{"compound": "c-silicon", "system": "complex formed by substitutional Ge and a C interstitial (Ge_Si–Cᵢ), charge 0, Cs symmetry, local vibrational mode: the highest of 2", "method": "HSE06 at r2SCAN's lattice", "harmonic wavenumber for a supercell of 64 lattice sites with single-k-point sampling [1/cm]": 977}
{"compound": "β-Si3N4", "space_group": "P63/m", "system": "C on Si's site next to Ti on Si's site, charge +1, C1 symmetry, local vibrational mode: the highest of 2, mainly a stretch of N-C", "method": "RPBE at r2SCAN's lattice", "vibrational frequency in the harmonic approximation [1/cm]": 1308}
{"compound": "baddeleyite-type hafnium oxide", "system": "complex formed by a substitutional Sn impurity at the Hf site and a N interstitial (Sn_Hf–Nᵢ), charge +1, C1 symmetry, local vibrational mode: the only one", "method": "HSE06 at r2SCAN's lattice", "remark": "its lab check passed, but had no case like this", "vibrational frequency in the harmonic approximation [1/cm]": 960}
{"compound": "α-cristobalite SiO₂(101) with a surface NH₂ density of 4.9 nm⁻²", "system": "band of the symmetric C-H stretch of CH3 bonded to C (3 modes per cell) at the reacting site after the step N-H* + Hf(NEtMe)4 → N-Hf(NEtMe)3* + HNEtMe, 1.6 nm² cell", "method": "r2SCAN+rVV10", "remark": "such values missed their lab check in r2SCAN+rVV10; one of several forms of this termination; the product may have lower forms", "intensity-weighted mean harmonic frequency [1/cm]": 3005, "anharmonic frequency (Morse estimate) [1/cm]": 2876, "ω_harm (D in place of H) [1/cm]": 2160}
{"compound": "AlN(10-10) surface with each top-layer Al capped by one NH₂ and each top-layer N by one H", "system": "band of the C-C stretch of CH3 bonded to C (mixed with the rock of CH3 bonded to C; one mode per cell) at the reacting site after the step N-H* + Hf(NEtMe)4 → N-Hf(NEtMe)3* + HNEtMe, 0.9 nm² cell", "method": "rev-vdW-DF2", "remark": "the product may have lower forms", "vibrational frequency in the harmonic approximation [1/cm]": 1027}